{"formula": "TiAl2", "sg": "No. 65", "case": "point defect V_Al, the 2d Al site, with the a axis shorter than b", "xc": "RPBE + dilute-defect thermodynamics", "remark": "not checked against measurements", "effective defect formation energy in the stoichiometric compound at low temperature [eV]": 1.60}
{"formula": "uncovered Ag(111) surface", "case": "etch step HBr(g) → Br (on 3 Ag) + H (on 3 Ag) (HBr breaking its H-Br bond), 1.15 nm² cell", "xc": "transition-state theory on rev-vdW-DF2//r²SCAN+rVV10", "remark": "not checked against measurements", "common logarithm of the reaction frequency per free site in s⁻¹ at 25 °C, gas supplied at 1 Torr": 4.6, "common logarithm of the reaction frequency per free site in s⁻¹ at 250 °C, gas supplied at 1 Torr": 4.2, "common logarithm of the reaction frequency per free site in s⁻¹ at 600 °C, gas supplied at 1 Torr": 4.2, "log10 of the rate constant (s⁻¹) from the adsorbed state at 25 °C": 9.7, "log10 of the rate constant (s⁻¹) from the adsorbed state at 250 °C": 10.8, "log10 of the rate constant (s⁻¹) from the adsorbed state at 600 °C": 11.4}